Computed values

Task: estimate the r2SCAN ΔSCF on r2SCAN+rVV10 geometries result for a C atom (in C11H24HfN3, which has no bond to the surface; bonded to H, 2 C and Hf; one of 5 alike) of reacted HfCp(NMe2)3 (turned into C11H24HfN3 (with H from the slab, with no bond to the surface)) on fully oxygen-covered TiN(111), with the O adatoms extending the N sublattice and a third of them carrying H (surface coverage 0.62 nm⁻²) (remark: not checked against measurements; an idealized termination; other products may be lower).
Answer: initial-state part of the C 1s shift (relative to C bonded to H, 2 C and Hf in gaseous HfCp(NMe2)3, after adding the adsorbate-free surface's work function) 1.33 eV

Q: What does ωB97X-D3(BJ) give for gaseous In(NH2)(NHtBu)2⁺ (doublet, cation of: amidobis(tert-butylamido)indium)?
A: The shortest centre–ligand In–N bond distance is 1.966 Å, the longest center-to-ligand In–N distance is 2.242 Å, the minimum N-In-N angle is 102 ° and the largest N–In–N bond angle is 152 °.

Q: What does r2SCAN give for an O atom (bonded to 3 Ga; 2.51 Å from the defect) at interstitial H (charge -1; as a hydroxyl; nearest metals Ga at 2.5 Å, Ga at 2.7 Å, Ga at 3.1 Å, Ga at 3.3 Å and Ga at 3.3 Å) in a-Ga-Zn-O (cation ratio Ga:Zn = 2:1) (remark: such values missed their lab check; a learned potential made the glass; metals trap two of the electrons; includes a lasting rearrangement of the glass)?
A: The oxygen-17 quadrupolar coupling C_Q is 4.69 MHz and the EFG tensor asymmetry is 0.80.

Task: estimate the r2SCAN result for a Re-on-Zr substitution in HZO [P2₁] (ordered alloy).
Answer: closest rhenium–oxygen distance, charge state -5 2.05 Å and displacement of Re from the lattice site in charge state -5 0.95 Å